{"formula": "AgAuCdSiS₄", "sg": "I4̄", "xc": "r2SCAN0", "calculated band gap [eV]": 2.6}
{"formula": "titanium monosilicide", "sg": "P2₁3", "case": "in the unit cell of MnSi", "xc": "r2SCAN+rVV10", "density of states within about 0.2 eV of the Fermi level [states/eV per atom]": 0.676}